Computed values

At the PBE0-D3(BJ) on r2SCAN+rVV10 geometries level, the reaction Si-CH3 + HBr → Si-Br + CH4 of one molecule with one Si-CH3 bond in amorphous Si₃₆N₂₂C₂₈H₅₄ (SiCN:H, [H] = 39 at.%) (local environment of one bond selected as typical: 1.87 Å long, 1 H and 3 C on the attacked Si, 3 H and 1 Si on the outgoing C, whose other bonds lie at 105°, 113° and 114° to it) (remark: the glass is a bond-switching model) shows a calculated gap of the cell at Γ (before the molecule comes) of 5.46 eV, a calculated gap of the cell at Γ (with the molecule beside it, before it reacts) of 5.46 eV and a calculated gap of the cell at Γ (in the product) of 5.43 eV.
According to PBE0-D3(BJ) on r2SCAN+rVV10 geometries, the reaction P-O + H2 → P-H + H-O of one molecule with one P-O bond in amorphous phosphosilicate with a 1:8 phosphorus-to-silicon atom ratio (represented by Si₃₂P₄O₇₄) (for cleavage of one typical 1.57 Å bond between the P under attack (bound to 4 O) and the departing O (bound to 1 P and 1 Si, bond angle 153°)) (remark: the glass is a bond-switching model; the highest of 2 saddles; the H passes by way of another atom; a higher saddle may lie on the way) has a calculated gap of the cell at Γ (at the transition state) of 6.74 eV.
According to r2SCAN+rVV10, the reaction Si-CH3 + NH3 → Si-NH2 + CH4 of one molecule with one Si-CH3 bond in organosilicate glass (SiCOH) with two methyl groups to three Si (modelled as Si27C18O45H54) (at one 1.83 Å bond picked for a low transition state, with the attacked Si bonded to 3 O and 1 C, and the leaving C to 3 H and 1 Si at angles of 110°, 110° and 112° to the bond) (remark: the glass is a bond-switching model) has a calculated gap of the cell at Γ (before the molecule comes) of 6.23 eV, a calculated gap of the cell at Γ (with the molecule beside it, before it reacts) of 5.25 eV, a calculated gap of the cell at Γ (at the transition state) of 4.29 eV and a calculated gap of the cell at Γ (in the product) of 5.05 eV.
At the PBE0-D3(BJ) on r2SCAN+rVV10 geometries level, the reaction Si-Si + NH3 → Si-NH2 + H-Si of one molecule with one Si-Si bond in a-SiC:H with 42 at.% H (modeled as Si₄₀C₄₄H₆₀) (attack on one representative Si center with 1 H, 2 C and 1 Si neighbors, breaking its 2.31 Å bond to Si with 2 C and 2 Si neighbors at 103°, 113° and 114° to that bond) (remark: the glass is a bond-switching model) shows a calculated gap of the cell at Γ (before the molecule comes) of 4.35 eV, a calculated gap of the cell at Γ (with the molecule beside it, before it reacts) of 4.32 eV, a calculated gap of the cell at Γ (at the transition state) of 4.16 eV and a calculated gap of the cell at Γ (in the product) of 4.31 eV.
According to PBE0-D3(BJ) on r2SCAN+rVV10 geometries, the reaction Si-O + H2O → Si-OH + H-O of one molecule with one Si-O bond in amorphous Si2N2O (at one 1.64 Å bond picked as typical, with the attacked Si bonded to 1 O and 3 N, and the leaving O to 2 Si at an angle of 114° to the bond) (remark: a learned potential made the glass) has a calculated gap of the cell at Γ (before the molecule comes) of 4.96 eV and a calculated gap of the cell at Γ (with the molecule beside it, before it reacts) of 5.01 eV.